* cubic Y<sub>3</sub>Au<sub>3</sub>Sb<sub>4</sub> in No. 220: r2SCAN+rVV10 with the gap of HSE06, with independent particles film k at 365 nm 3.25, n (film, λ = 365 nm) 3.05
* orthorhombic Zr<sub>4</sub>SiC<sub>2</sub> in No. 63: r2SCAN electrical resistivity due to phonon scattering at 300 K in the direction of highest conductivity, calculated with r²SCAN 34.31 μΩ-cm, resistivity ratio of the least conductive to the most conductive direction at the r2SCAN level 1.88, phonon-limited resistivity at 77 K from the Ziman formula (r2SCAN) 4.71 μΩ-cm, r2SCAN phonon-limited TCR at 300 K 0.419 % per K, Drude mean free time of electrons at 300 K from the r2SCAN functional 10.4 fs, plasma energy ħω_p (r2SCAN) 3.17 eV
* monoclinic ZnFe<sub>2</sub>Sb<sub>2</sub>O<sub>8</sub>(OH)<sub>2</sub> in No. 14: r2SCAN+U site magnetic moment (max.) 3.97 μB, J<sub>s</sub> 0.00 T, ferromagnetic stabilization energy relative to the lowest competing magnetic order -45 meV per magnetic atom
* cubic Ca<sub>3</sub>Sn in No. 221: r2SCAN majority-minus-minority spin polarisation of the current 0.00 %, lowest intraband plasma frequency over all polarization directions 0.61 eV, maximum plasma frequency over all directions 0.61 eV, ρ × λ 364.1 10⁻¹⁶ Ω m², resistivity × electron MFP, best axis 364.1 10⁻¹⁶ Ω m², ρ × λ (worst-case axis) 364.1 10⁻¹⁶ Ω m²